Calculated properties

r2SCAN run on underdense amorphous InGaZnO4 of density 5.24 g/cm³, O atom (bonded to 1 In, 1 Ga and 1 Zn; 3.29 Å from the defect) at an O vacancy holding one H (charge -1; as H on metal; the missing O was bonded to 2 Ga and 1 Zn; nearest metals Ga at 1.8 Å, Ga at 1.9 Å, Zn at 2.4 Å, Zn at 3.1 Å and Zn at 3.3 Å) (remark: not checked against measurements; a learned potential made the glass; metals trap two of the electrons, and in HSE06 such forms are almost never as stable as charge +1; without the cell's charged background, about 0.2 eV higher per unit of positive charge; with the core hole its sign may differ) finished: O 1s binding energy shift in the initial-state approximation, relative to the O mean in the pristine film = -0.01 eV, initial-state ΔBE(O 1s) vs. the same atom without the defect = 0.34 eV